DFT results

crystal, case, method, remark, result
a-Al2O3 (F coverage: 7.2 nm⁻²), "reaction Ru(EtCp)2 → Ru(EtCp)* + EtCp* (Ru(EtCp)2 = bis(ethylcyclopentadienyl)ruthenium), 1.11 nm² periodic slab model", optB88-vdW//r2SCAN+rVV10, not checked against measurements; one patch of a glass that a learned potential made; the slab has a lower form, reaction energy (from the separated reactants to the adsorbed products) 1.55 eV
clean (111) facet of Pt, "reaction MoCl5 → MoCl4* + Cl* at a full inhibitor layer of butanethiol (bound by BuSH → C4H9S* + ½ H2; 5.4 per nm²), less one molecule per cell,, 1.67 nm² periodic slab model", r2SCAN+rVV10, "not checked against measurements; the inhibitors move aside, over an unknown barrier", reaction energy (from the separated reactants to the adsorbed products) -1.68 eV
clean (110) facet of W, "reaction Si(OH)(OtBu)3 → Si(OtBu)3* + OH* (Si(OH)(OtBu)3 = tris(tert-butoxy)(hydroxy)silane) at a full inhibitor layer of butanethiol (bound by BuSH → C4H9S* + ½ H2; 6.1 per nm²), less one molecule per cell,, 1.48 nm² periodic slab model", optB88-vdW//r2SCAN+rVV10, "not checked against measurements; a surface atom is drawn up, over an unknown barrier; from a constrained structure, not a true saddle; its electronic state is in doubt; the reference layer relaxed to a lower form", "transition-state energy (relative to the separated reactants) 6.32 eV; activation barrier (from the adsorbed state) 7.33 eV; shift of the transition-state energy by the inhibitor (inhibited less uninhibited surface, each at its best site) 7.90 eV"
"Mo native oxide, modeled as a-MoO3 with 4.1 OH/nm²", "reaction [C2H5O]* + HfCl4 → Cl* + [C2H5O]HfCl3 at a full inhibitor layer of ethanol (bound by EtOH + OH* → C2H5O* + H2O; 3.4 per nm²), less one molecule per cell,, 1.46 nm² periodic slab model", HSE06-D3(BJ)//r2SCAN+rVV10, not checked against measurements; one patch of a glass that a learned potential made; other bonds change too, reaction energy (from the separated reactants to the separated products) 0.09 eV